Within PBE, aluminum metaphosphate (AlP3O9) (Cc) is found to have a D_calc of 2.772 g/cc, an avg. NN distance rNN of 1.547 Å, a cell parameter a of 13.07 Å, a cell parameter along the b axis of 6.395 Å, a lattice constant c of 9.382 Å and a conventional unit-cell parameter β of 126.3 deg. As measured, AlP3O9 (tetragonal) has a density of 2.779 g/cm³ (298 K). Within GFN1-xTB (tight binding), TaSi4C5 (Cm) is found to have a theoretical VBM–CBM gap of 0.00 eV. Within PBE+D3, a Si substitutional on P (site 9 of 10) in Ga10AlInP10As2 (P1) (1 in 10) (remark: doubtful: it includes the strain energy of another functional's geometry) is found to have a substitution energy E_sub of 1.28 eV. Within optB88-vdW, a neutral vacant Zn site (next to 1 Se and 3 Te) in ordered ZnSe0.5Te0.5 (P3m1) (under +3% of biaxial strain in the (0001) plane, 36-atom cell, from the pure elements) (remark: doubtful: it includes the strain energy of another functional's geometry) is found to have a formation energy E_f of 2.17 eV.